DFT results

According to HSE06, Sr2AuAs (R-3m) (on the lattice of Sr2AuP) has a calculated smallest direct gap of 0.829 eV.
According to DD-r²SCANH, In4Se3S (R3m) ((0001) plane strained biaxially by -1%) has a calculated smallest direct gap of 1.783 eV.
At the HSE06 level, Be2ZnSSe2 (Cmc2_1) shows a calculated smallest direct gap of 4.460 eV.
At the HISS level, Ca2SnO4 (Pbam) ((001) plane strained biaxially by +3%) shows a calculated smallest direct gap of 5.490 eV, an energy relative to the unstrained cell of 19.69 meV/atom and a mean in-plane stress, positive in tension of 7.835 GPa. Experimentally, unstrained Ca2SnO4 (Pbam) has a band gap of 5.05 eV.